Formula  Space group  System  Theory  Remark  Result  experiment
monoclinic Hf3TaTi4Si8  Pm  -  PET-MAD-S 1.6 (machine-learned potential)  -  formation energy from the elements -0.78 eV atom⁻¹  -
tetragonal AgCuAl2  P4mm  (110) facet, 6.0 Å thick  PBEsol  doubtful: it includes the strain energy of another functional's geometry  γ_surf 1.18 J m⁻²  -
monoclinic BiSbS3  P2_1/m  free-standing 2D crystal, 2L  PET-OMAD-S+D3(BJ) (machine-learned potential)  -  cleaving energy 0.57 J m⁻²  -
tetragonal Co3NiSi8  I4/mmm  neutral silicon interstitial (Si_i), 24-atom supercell, referenced to the pure elements  PBEsol  -  formation enthalpy 3.01 eV  -
hexagonal KCo2In9  P6/mmm  neutral vacant cobalt site (VCo), 24-atom supercell, referenced to the pure elements  PET-OMat-S (machine-learned potential)  -  formation enthalpy 0.38 eV  -
tetragonal Ga2Ta3  P4/mbm  (100) facet, 3.4 Å thick  RPBE  doubtful: it includes the strain energy of another functional's geometry  γ_surf 2.26 J m⁻²  -
IrCu2Al3  C2/m  Zn substituting for Al (14-fold site), 1 in 12  PBEsol  -  substitutional energy 0.31 eV  -
rhombohedral Sn5Si2Ge3  R3m  -  PET-OMat-S (machine-learned potential)  -  bulk modulus K 44 GPa  -
orthorhombic K2GeAs2  Ibam  neutral vacant arsenic site (VAs), simulation box of 30 atoms  r2SCANh  doubtful  calculated largest E_g near the Fermi energy 0.818 eV  -
trigonal WSSe  P-3m1  free-standing 2D crystal, 2L  PBE+D3(BJ)  -  E_vac − E_VBM 4.47 eV  -
NiSb3  Im-3  -  r2SCAN  -  density of states N(E) averaged over approximately E_F ± 0.4 eV 0.504 states/eV per atom  -
orthorhombic Sn3ZnO4  Pmm2  free-standing 2D crystal, 2L  MACE-MPA-0+D3(BJ) (machine-learned potential)  -  cleaving energy 0.48 J m⁻²  -
orthorhombic InGaAsN  Pmc2_1  -  PBEsol  -  energy relative to the composition-weighted average of InGaN2 and InGaAs2 in their Pmc21 forms 94.36 meV/atom  -
monoclinic WMoSi4  C2/m  (100) facet, 15.6 Å thick  PBE  -  electron work function 4.47 eV  -
TaNiSi  F-43m  (110) surface, 7.9 Å film  WC  doubtful: it includes the strain energy of another functional's geometry  γ_surf 2.21 J m⁻²  -
tetragonal CuAlTe2  I-42d  (110) facet, 8.6 Å thick  PBE  -  electron affinity (EA) 4.03 eV  -
InGaSSe  R3m  -  PBE0  -  calculated lowest direct band-gap energy E_dir 2.105 eV  -
tetragonal In4AsP2Sb  I-42m  -  PBE  doubtful: it includes the strain energy of another functional's geometry  formation energy from the elements -0.19 eV atom⁻¹  -
K2NiF4-type Cs2CdCl4  -  -  PBE+D3(BJ)  -  bulk modulus K 22 GPa  -
orthorhombic Ti2HfCN2  Imm2  (010) facet, 6.5 Å thick  RPBE  -  calculated band gap E_g 0.00 eV  -
ZrTiSi2  -  slab model of the (100) surface, thickness ≈ 7 Å, indices referred to the ordered cell, Hf substituted for the outermost Ti  PBE  -  electron work function 3.62 eV  -
cubic YB6  Pm-3m  neutral vacant boron site (VB), simulation box of 28 atoms  WC  -  density of states N(E) averaged over approximately E_F ± 0.4 eV 0.153 states/eV per atom  -
SnAsSe3  R-3  sheet, 1 layer  rev-vdW-DF2  -  cleaving energy 0.25 J m⁻²  -
tetragonal KCdSb  P4/nmm  (100) facet, 11.9 Å thick  r2SCAN+D4  -  E_vac − E_VBM 3.43 eV  -
NiAs-type PdSb  -  (11-20) facet, 6.1 Å thick  revPBE  doubtful: it includes the strain energy of another functional's geometry  γ_surf 0.75 J m⁻²  -
orthorhombic In3PAsSb  Imm2  (100) facet, 4.4 Å thick  PBE  -  mean nearest-neighbour distance 2.609 Å; geometric slab thickness excluding atomic radii 4.408 Å; min. internuclear distance 2.507 Å  -
orthorhombic Sb2Se3  Pnma  free-standing 2D crystal, 3L  r2SCAN+rVV10  -  electron affinity (EA) 4.22 eV  Sb2Se3 (Pnma): electron affinity 4.15 eV
trigonal Te  -  iodine on a lattice site (ITe), 1-in-27 replacement  PET-OMAD-S+D3(BJ) (machine-learned potential)  doubtful  substitutional energy -0.62 eV  -
rhombohedral InGaZnO4  R3m  (11-20) facet, 4.9 Å thick  PBEsol  doubtful: it includes the strain energy of another functional's geometry  γ_surf 1.22 J m⁻²  -
rhombohedral InGa4As4Sb  R3m  (11-20) facet, 6.2 Å thick  r2SCAN  -  E_vac − E_VBM 5.09 eV  -
Al2CS  R3m  P substituting for C, under -2% of biaxial strain in the (0001) plane (on the ordered crystal's own axes), 1 in 7  r2SCAN  doubtful: it includes the strain energy of another functional's geometry  substitutional energy -0.05 eV  -
galena (PbS)  -  -  PBEsol  -  calculated largest E_g near the Fermi energy 0.434 eV; calculated highest occupied to lowest unoccupied eigenvalue gap 0.434 eV  band gap 0.42 eV (NaCl type)